| Formula | System | Method | Remark | Result |
|---|---|---|---|---|
| HF2⁻-induced cleavage of the Si-C bond of SiF3-CF3 in water (cluster model of an as-deposited or plasma-treated low-k film) | 3 further explicit waters, etchant at 1 mol/L, associative path | LC-ωPBE-D3(BJ)/SMD//B3LYP-D4 | this method missed its lab check; the change with temperature is unreliable | log10 of the Eyring rate constant per bond (s⁻¹) at 80 °C and 1 M etchant -4.2 |
| Zr–N bond breaking by OH⁻(aq) in the Zr(OH)3-NHZr(OH)3 cluster model of an oxidized Zr nitride surface | 3 further explicit waters, etchant at 1 mol/L, hydrolysis | LC-ωPBE-D3(BJ)/SMD//B3LYP-D4 | this method missed its lab check; the change with temperature is unreliable; the metal has fewer neighbors than in many solids, so may react far more easily than its film; the metal may hold too few waters; ωB97M-V's barriers on metals are below measured ones; forms with a further bridge, which can be much lower, were left out | log10 of the Eyring rate constant per bond (s⁻¹) at 80 °C and 1 M etchant 3.6 |
| aqueous OH⁻ etching of the Si–Si bond in Si(OH)3-SiH2PH2, a cluster model of P-doped Si | 3 further explicit waters, etchant at 1 mol/L, associative path | ωB97M-V/C-PCM//B3LYP-D4 | this method missed its lab check; the change with temperature is unreliable | log10 of the Eyring rate constant per bond (s⁻¹) at 80 °C and 1 M etchant 5.1 |
| aqueous cleavage of the B-O bond of BF2-OSi(OH)3 (a cluster model of borosilicate glass) by F⁻ with NH4⁺ | 3 further explicit waters, etchant at 1 mol/L, its parts already together, associative path | ωB97M-V/C-PCM//B3LYP-D4 | this method missed its lab check; the change with temperature is unreliable | common logarithm of the transition-state theory (TST) rate per bond per second with 1 molar pre-associated etchant at 80 °C -3.1 |
| Si-Si bond breaking in SiF2-Si by H2O with H3PO4 assistance, edge site, ten-atom Si cage with H termination, (100)-face cluster model, aqueous | 3 further explicit waters, etchant at 1 mol/L, associative path | r2SCAN-D4/SMD//B3LYP-D4 | this method missed its lab check; the change with temperature is unreliable | log10 of the Eyring rate constant per bond (s⁻¹) at 80 °C and 1 M etchant -0.6; log10 of the Eyring rate constant per bond (s⁻¹) at 160 °C and 1 M etchant -0.1 |
| cleavage of the Zr–O bond by aqueous F⁻ in the Zr(OH)3-OZr(OH)3 cluster model of ZrO2 | 2 further explicit waters, etchant at 1 mol/L, a path on which the metal first binds the new group | PBE0-D3(BJ)/SMD//B3LYP-D4 | this method missed its lab check; the change with temperature is unreliable; the metal has fewer neighbors than in many solids, so may react far more easily than its film; the metal may hold too few waters; ωB97M-V's barriers on metals are below measured ones; forms with a further bridge, which can be much lower, were left out | log10 of the Eyring rate constant per bond (s⁻¹) at 80 °C and 1 M etchant 5.9 |
| Si–H bond of the SiGe model cluster SiH2(GeH3)–H oxidized by aqueous CH3C(O)OOH in the presence of HF | 3 further explicit waters, etchant at 1 mol/L, its parts already together, multistep oxidation | LC-ωPBE-D3(BJ)/SMD//B3LYP-D4 | this method missed its lab check; the change with temperature is unreliable | common logarithm of the transition-state theory (TST) rate per bond per second with 1 molar pre-associated etchant at 80 °C -11.9 |
| the aqueous cleavage of the Si-P bond of SiH2(OH)-PH2 (a cluster model of phosphorus-doped silicon) by acid hydrolysis with H3O⁺ | 3 further explicit waters, etchant at 1 mol/L, direct path with no adduct | r2SCAN-D4/SMD//B3LYP-D4 | this method missed its lab check; the change with temperature is unreliable; probably too high, as the hydronium must stay beside the bond | log10 of the Eyring rate constant per bond (s⁻¹) at 80 °C and 1 M etchant 2.0; log10 of the Eyring rate constant per bond (s⁻¹) at 160 °C and 1 M etchant 2.3 |
| the aqueous cleavage of the Ga-N bond of GaF2(H2O)-NHGa(OH)2(H2O) (a cluster model of GaN) by H2O2 (keeping its O-O bond) | 3 further explicit waters, etchant at 1 mol/L, a path on which the metal first binds the new group | ωB97M-V/C-PCM//B3LYP-D4 | this method missed its lab check; the change with temperature is unreliable; the metal has fewer neighbors than in many solids, so may react far more easily than its film; the metal may hold too few waters; ωB97M-V's barriers on metals are below measured ones; forms with a further bridge, which can be much lower, were left out | log10 of the Eyring rate constant per bond (s⁻¹) at 80 °C and 1 M etchant 2.0 |
| In-As bond oxidation in an aqueous medium with H2O2 as the oxidizing agent (InAs represented by an In(OH)2(H2O)-AsH2 cluster) | 1 further explicit water, etchant at 1 mol/L, multistep oxidation | PBE0-D3(BJ)/SMD//B3LYP-D4 | this method missed its lab check; the change with temperature is unreliable; the metal has fewer neighbors than in many solids, so may react far more easily than its film; the metal may hold too few waters; ωB97M-V's barriers on metals are below measured ones | log10 of the Eyring rate constant per bond (s⁻¹) at 80 °C and 1 M etchant -2.6 |
| oxidative attack of aqueous HO2⁻ on the Ga–P bond of the Ga(OH)2(H2O)–PH2 cluster model of GaP | 3 further explicit waters, etchant at 1 mol/L, multistep oxidation | ωB97M-V/SMD//B3LYP-D4 | this method missed its lab check; the change with temperature is unreliable; probably too high, as this functional overestimates saddles with a long O-O bond; the metal has fewer neighbors than in many solids, so may react far more easily than its film; the metal may hold too few waters; ωB97M-V's barriers on metals are below measured ones | log10 of the Eyring rate constant per bond (s⁻¹) at 80 °C and 1 M etchant -3.5 |
| Ti–O bond-breaking reaction of the TiO2 model cluster Ti(OH)3-OTi(OH)3 with AcOH in water | 3 further explicit waters, etchant at 1 mol/L, a path on which the metal first binds the new group | r2SCAN-D4/SMD//B3LYP-D4 | this method missed its lab check; the change with temperature is unreliable; rough, as its top isn't a saddle; B3LYP-D4 and ωB97M-V disagree, so the saddle may be misplaced; the metal has fewer neighbors than in many solids, so may react far more easily than its film; the metal may hold too few waters; ωB97M-V's barriers on metals are below measured ones; forms with a further bridge, which can be much lower, were left out | log10 of the Eyring rate constant per bond (s⁻¹) at 80 °C and 1 M etchant 5.5 |
| the aqueous cleavage of the Si-N bond of Si(NH2)(OH)2-N(SiH3)2 (a cluster model of silicon nitride) by HF with HCl | 3 further explicit waters, etchant at 1 mol/L, its parts already together, associative path | ωB97M-V/C-PCM//B3LYP-D4 | this method missed its lab check; the change with temperature is unreliable; probably overstates the barrier, as another protonated group would leave first; ωB97M-V's Si-N barriers are far below those from measured etch rates | common logarithm of the transition-state theory (TST) rate per bond per second with 1 molar pre-associated etchant at 80 °C 8.7 |
| aqueous oxidation of the Ge-Ge bond of Ge(OGeH3)2(GeH3)-GeH3 (a cluster model of germanium under its native oxide) by HO2⁻ | 3 further explicit waters, etchant at 1 mol/L, multistep oxidation | r2SCAN-D4/SMD//B3LYP-D4 | this method missed its lab check; the change with temperature is unreliable; ωB97M-V's barriers for Ge and SiGe are far above those from measured etch rates | log10 of the Eyring rate constant per bond (s⁻¹) at 80 °C and 1 M etchant 7.1 |
| Si-Ge bond breaking by HF(aq) plus H3O⁺(aq) in SiGe modeled as a SiH3-GeH3 cluster | 3 further explicit waters, etchant at 1 mol/L, its parts already together, direct path with no adduct | LC-ωPBE-D3(BJ)/SMD//B3LYP-D4 | this method missed its lab check; the change with temperature is unreliable; ωB97M-V's barriers for Ge and SiGe are far above those from measured etch rates | common logarithm of the transition-state theory (TST) rate per bond per second with 1 molar pre-associated etchant at 80 °C -8.2 |
| H3PO4-induced Si–O bond scission in Si(CH3)(OH)2–OSiH3 (low-k OSG cluster model) in water | no further explicit waters, etchant at 1 mol/L, direct path with no adduct | ωB97M-V/C-PCM//B3LYP-D4 | this method missed its lab check; the change with temperature is unreliable | log10 of the Eyring rate constant per bond (s⁻¹) at 80 °C and 1 M etchant -3.1; log10 of the Eyring rate constant per bond (s⁻¹) at 160 °C and 1 M etchant -1.9 |
| the aqueous cleavage of the Ge-O bond of GeF3-OSi(OH)3 (a cluster model of a silicate of Ge) by acid hydrolysis with H3O⁺ | 3 further explicit waters, etchant at 1 mol/L, associative path | LC-ωPBE-D3(BJ)/SMD//B3LYP-D4 | this method missed its lab check; the change with temperature is unreliable | log10 of the Eyring rate constant per bond (s⁻¹) at 80 °C and 1 M etchant 5.4; log10 of the Eyring rate constant per bond (s⁻¹) at 160 °C and 1 M etchant 4.8 |
| Ge-Si bond breaking by HF(aq) plus H3O⁺(aq) in SiGe modeled as a GeH2(SiH3)-SiH3 cluster | 3 further explicit waters, etchant at 1 mol/L, its parts already together, dissociative path | ωB97M-V/C-PCM//B3LYP-D4 | this method missed its lab check; the change with temperature is unreliable; ωB97M-V's barriers for Ge and SiGe are far above those from measured etch rates | common logarithm of the transition-state theory (TST) rate per bond per second with 1 molar pre-associated etchant at 80 °C -16.6 |
| splitting of Hf(OH)3-OHf(OH)3 (model cluster for HfO2) at its Hf–O bond by the HF2⁻ anion together with the NH4⁺ cation in aqueous medium | 3 further explicit waters, etchant at 1 mol/L, its parts already together, a path on which the metal first binds the new group | PBE0-D3(BJ)/SMD//B3LYP-D4 | this method missed its lab check; the change with temperature is unreliable; the metal has fewer neighbors than in many solids, so may react far more easily than its film; the metal may hold too few waters; ωB97M-V's barriers on metals are below measured ones; forms with a further bridge, which can be much lower, were left out | common logarithm of the transition-state theory (TST) rate per bond per second with 1 molar pre-associated etchant at 80 °C 5.0 |
| aqueous-phase scission of the silicon–germanium bond in Si(SiH3)2(OH)-GeH3 (a molecular model for SiGe) by the OH⁻ ion | 3 further explicit waters, etchant at 1 mol/L, associative path | PBE0-D3(BJ)/SMD//B3LYP-D4 | this method missed its lab check; the change with temperature is unreliable; ωB97M-V's barriers for Ge and SiGe are far above those from measured etch rates | log10 of the Eyring rate constant per bond (s⁻¹) at 80 °C and 1 M etchant 4.3 |
| the aqueous cleavage of the Si-O bond of Si(CH3)(OH)2-OSi(OH)3 (a cluster model of a low-k organosilicate) by HO2⁻ (keeping its O-O bond) | 3 further explicit waters, etchant at 1 mol/L, associative path | r2SCAN-D4/SMD//B3LYP-D4 | this method missed its lab check; the change with temperature is unreliable | log10 of the Eyring rate constant per bond (s⁻¹) at 80 °C and 1 M etchant 2.3 |
| the aqueous cleavage of the Si-N bond of SiF3-NHSiH3 (a cluster model of silicon nitride) by acid hydrolysis with H3O⁺ | 1 further explicit water, etchant at 1 mol/L, associative path | ωB97M-V/C-PCM//B3LYP-D4 | this method missed its lab check; the change with temperature is unreliable; with so few waters the barrier may be far off; ωB97M-V's Si-N barriers are far below those from measured etch rates | log10 of the Eyring rate constant per bond (s⁻¹) at 80 °C and 1 M etchant 5.2; log10 of the Eyring rate constant per bond (s⁻¹) at 160 °C and 1 M etchant 5.3 |
| H3PO4 attack on a Zr(OH)3-OZr(OH)3 cluster representing ZrO2 with Zr–O bond rupture in aqueous medium | 2 further explicit waters, etchant at 1 mol/L, a path on which the metal first binds the new group | ωB97M-V/C-PCM//B3LYP-D4 | this method missed its lab check; the change with temperature is unreliable; another path, with a much lower barrier, may be taken instead; the metal has fewer neighbors than in many solids, so may react far more easily than its film; the metal may hold too few waters; ωB97M-V's barriers on metals are below measured ones; forms with a further bridge, which can be much lower, were left out | log10 of the Eyring rate constant per bond (s⁻¹) at 80 °C and 1 M etchant 2.3; log10 of the Eyring rate constant per bond (s⁻¹) at 160 °C and 1 M etchant 4.3 |
| OH⁻ + N(CH3)4⁺ cleavage of the B-O bond, borosilicate glass cluster model B(OH)F-OSi(OH)3, in water | 3 further explicit waters, etchant at 1 mol/L, its parts already together, associative path | PBE0-D3(BJ)/SMD//B3LYP-D4 | this method missed its lab check; the change with temperature is unreliable | common logarithm of the transition-state theory (TST) rate per bond per second with 1 molar pre-associated etchant at 80 °C 4.1 |
| the aqueous cleavage of the Si-Si bond of SiH(OH)2-SiH3 (a cluster model of silicon) by acid hydrolysis with H3O⁺ | 3 further explicit waters, etchant at 1 mol/L, direct path with no adduct | DLPNO-CCSD(T)/CBS//B3LYP-D4 plus ωB97M-V/SMD solvation | this method missed its lab check; the change with temperature is unreliable; probably too high, as the hydronium must stay beside the bond | log10 of the Eyring rate constant per bond (s⁻¹) at 80 °C and 1 M etchant -11.5; log10 of the Eyring rate constant per bond (s⁻¹) at 160 °C and 1 M etchant -8.9 |
| aqueous germanium–germanium bond oxidation in the Ge(GeH3)(OH)F–GeH3 cluster model of Ge with HO2⁻ as the oxidant | 3 further explicit waters, etchant at 1 mol/L, multistep oxidation | ωB97M-V/C-PCM//B3LYP-D4 | this method missed its lab check; the change with temperature is unreliable; probably too high, as this functional overestimates saddles with a long O-O bond; ωB97M-V's barriers for Ge and SiGe are far above those from measured etch rates | log10 of the Eyring rate constant per bond (s⁻¹) at 80 °C and 1 M etchant 0.9 |
| NH2O⁻-induced Si–H bond rupture in SiH2(SiH3)-H (a molecular model of silicon) in aqueous media | 3 further explicit waters, etchant at 1 mol/L, associative path | LC-ωPBE-D3(BJ)/SMD//B3LYP-D4 | this method missed its lab check; the change with temperature is unreliable | log10 of the Eyring rate constant per bond (s⁻¹) at 80 °C and 1 M etchant 1.0 |
| Zr–N bond breaking by OH⁻(aq) in the ZrF3-NH2 cluster model of an oxidized Zr nitride surface | 3 further explicit waters, etchant at 1 mol/L, hydrolysis | DLPNO-CCSD(T)/CBS//B3LYP-D4 plus ωB97M-V/SMD solvation | this method missed its lab check; the change with temperature is unreliable; the metal has fewer neighbors than in many solids, so may react far more easily than its film; the metal may hold too few waters; ωB97M-V's barriers on metals are below measured ones | log10 of the Eyring rate constant per bond (s⁻¹) at 80 °C and 1 M etchant 5.2 |
| H3O⁺-assisted acid hydrolysis of the B–N bond of B(NH2)2–NHB(NH2)2 in water, a cluster representation of boron nitride | 3 further explicit waters, etchant at 1 mol/L, associative path | r2SCAN-D4/SMD//B3LYP-D4 | this method missed its lab check; the change with temperature is unreliable; probably overstates the barrier, as another protonated group would leave first | log10 of the Eyring rate constant per bond (s⁻¹) at 80 °C and 1 M etchant 6.0; log10 of the Eyring rate constant per bond (s⁻¹) at 160 °C and 1 M etchant 7.2 |
| Si-N cleavage reaction in the SiN_x wet etch by aqueous H3PO4 (model cluster SiF3-NHSiH3) | 2 further explicit waters, etchant at 1 mol/L, associative path | PBE0-D3(BJ)/SMD//B3LYP-D4 | this method missed its lab check; the change with temperature is unreliable; rough, as its top isn't a saddle; ωB97M-V's Si-N barriers are far below those from measured etch rates | log10 of the Eyring rate constant per bond (s⁻¹) at 80 °C and 1 M etchant 7.0; log10 of the Eyring rate constant per bond (s⁻¹) at 160 °C and 1 M etchant 6.5 |
| H3O⁺-mediated Si–O bond hydrolysis in Si(OH)2F–OSi(OH)3 (SiO2 cluster model) in aqueous solution | 6 further explicit waters, etchant at 1 mol/L, associative path | LC-ωPBE-D3(BJ)/SMD//B3LYP-D4 | this method missed its lab check; the change with temperature is unreliable; probably too high, as the hydronium must stay beside the bond | log10 of the Eyring rate constant per bond (s⁻¹) at 80 °C and 1 M etchant 1.6; log10 of the Eyring rate constant per bond (s⁻¹) at 160 °C and 1 M etchant 1.5 |
| cleavage by aqueous HF of the Si–N bond of SiF2-NH in cyclic SiF2NH(SiH2NH), a cluster model for silicon nitride | 3 further explicit waters, etchant at 1 mol/L, associative path | DLPNO-CCSD(T)/CBS//B3LYP-D4 plus ωB97M-V/SMD solvation | this method missed its lab check; the change with temperature is unreliable; ωB97M-V's Si-N barriers are far below those from measured etch rates | log10 of the Eyring rate constant per bond (s⁻¹) at 80 °C and 1 M etchant 5.7 |